Calculated properties

HSE06 hybrid DFT run on HfZrO4 in Pc, Au on Hf's site, net spin 1 μB at charge -4 and 0 μB at charge -5, in a metastable form at charge -4 (remark: one charge is never the lowest (negative U); it has rearranged away from the named sites; an unsure charge correction; such values missed their lab check) finished: emission FWHM at 0 K for electron capture in charge state -4 = 0.47 eV
r²SCAN+rVV10 run on clean w-ZnO(10-10), etch step *OH + *OH → *O + H2O(g) (H2O forming from OH and a neighbouring OH; once the site has reacted with 2 HBr), simulation cell of 1.34 nm² (remark: the initial surface may have a lower form) finished: pre-reaction highest occupied energy level of the slab with respect to vacuum = -6.08 eV, lowest unoccupied level of the slab relative to the vacuum level before reaction = -4.82 eV